{"compound": "near-interfacial Al_Si defect with H incorporated in SiO2-on-Si(001)", "system": "Si side of interface 1, d = 3.6 Å", "method": "HSE06", "remark": "one site in one model; shallow levels aren't counted", "thermodynamically stable charge state across the entire band gap of Si [e]": 0.00}
{"compound": "regular Si atom (as a self-trapping site) near the interface of HfO2/nitrided SiO2 on Si(001)", "system": "1.1 Å deep in a-SiO2 beyond interface no. 3 (second interface of SiO2 with HfO2), 2 N and 2 O around the site", "method": "HSE06", "remark": "one site in one model; shallow levels aren't counted", "thermodynamically stable charge state across the entire band gap of Si [e]": 0.00}
{"compound": "oxygen vacancy (V_O) in the vicinity of the HfO2/Si(001) interface", "system": "1.1 Å deep in a-HfO2 from interface 1 (top (001) surface of Si)", "method": "HSE06", "remark": "one site in one model; shallow levels aren't counted", "thermodynamically stable charge state across the entire band gap of Si [e]": 0.00}